At the r2SCAN+U level, a neutral vacant O site in monoclinic K2Ni2TeO6 (C2/m) (μ_O at the O-rich limit) shows a formation enthalpy of 3.80 eV.
At the r2SCAN level, tetragonal Fe5Pd7 (P4/mmm) shows a density of 10.17 g/cc, an energy above the lowest-energy combination of other phases of 10 meV/atom, a cohesive energy E_c of 4.47 eV per atom and a density of states at the Fermi level of 0.62 per eV per atom.